Simulation summary

1. Ti2RuCoSi2 [Pmn21], (100) surface, 7.6 Å film: DFT (PBEsol) density of states within about 0.2 eV of the Fermi level 0.857 states/eV per atom
2. rhombohedral AlAg₆ [R3̄, #148], (0001)-oriented surface, film thickness 9.3 Å: r2SCAN meta-GGA density of states within about 0.2 eV of the Fermi level 0.296 states/eV per atom
3. TiNbNi2Zn2 [P-3m1], (11-20) surface, 8.5 Å film: HSE06 hybrid DFT density of states within about 0.2 eV of the Fermi level 0.612 states/eV per atom
4. trigonal Nb₂TiZrN₄ [P3m1, #156], (112̄0)-oriented surface, film thickness 7.5 Å: r2SCAN+D3(BJ)-ATM density of states within about 0.2 eV of the Fermi level 0.526 states/eV per atom
5. BaMgAu2Ga [I-4m2]: r2SCAN meta-GGA density of states within about 0.2 eV of the Fermi level 0.493 states/eV per atom
6. orthorhombic Al₂Fe₃ [Fdd2, #43]: HSE06 hybrid DFT density of states within about 0.2 eV of the Fermi level 0.264 states/eV per atom, spin polarisation near the Fermi level -61.46 %, largest spin moment on one atom 2.809 μB
7. tetragonal Zn₄CaSr₅ [P4/mmm, #123], (110)-oriented surface, film thickness 8.2 Å: HSE06 hybrid DFT density of states within about 0.2 eV of the Fermi level 0.734 states/eV per atom
8. hexagonal Mn₃BaAs₃ [P6₃/m, #176], (101̄0)-oriented surface, film thickness 15.0 Å: HSE06 hybrid DFT density of states within about 0.2 eV of the Fermi level 0.320 states/eV per atom, spin polarisation near the Fermi level -6.88 %
9. tetragonal Zr₂Hf₃C₅ [I4/mmm, #139]: DFT (PBEsol) density of states within about 0.2 eV of the Fermi level 0.141 states/eV per atom, shear modulus (Hill average) 182.1 GPa, Young's modulus (Hill average) 437.5 GPa, elastic constant C11 479.2 GPa, elastic constant C12 146.5 GPa, elastic constant C13 105.5 GPa
10. Sc5Co [C2/m], (100) surface, 20.3 Å film: r2SCAN+rVV10 density of states within about 0.2 eV of the Fermi level 1.245 states/eV per atom
11. tetragonal NiLaBN [P4/nmm, #129], (100)-oriented surface, film thickness 3.7 Å: WC (remark: doubtful) density of states within about 0.2 eV of the Fermi level 0.549 states/eV per atom
12. hexagonal Zn₃Mg₆Sr₂ [P6̄2m, #189], (101̄0)-oriented surface, film thickness 22.1 Å: r2SCAN meta-GGA (remark: doubtful) density of states within about 0.2 eV of the Fermi level 0.572 states/eV per atom